Task: estimate the r2SCAN result for La3Mn2Fe3O12 (#146).
Answer: D_calc 6.38 g cm⁻³, E_hull (compound itself excluded from the hull) 44 meV/atom and cohesive energy per atom 5.90 eV per atom

Task: estimate the r2SCAN result for Mg3ScBN4 (#63).
Answer: D_calc 3.11 g cm⁻³, E_hull (compound itself excluded from the hull) 70 meV/atom and cohesive energy per atom 5.07 eV per atom

Q: What does PBE give for Mg2As2O5 (#15)?
A: The D_calc is 2.99 g cm⁻³ and the cohesive energy per atom is 4.63 eV per atom.

Q: What does PBE give for Ni9Se2S6 (#139)?
A: The D_calc is 5.54 g cm⁻³, the E_hull (compound itself excluded from the hull) is 7 meV/atom, the cohesive energy per atom is 4.26 eV per atom and the density of states at the Fermi level is 1.08 per eV per atom.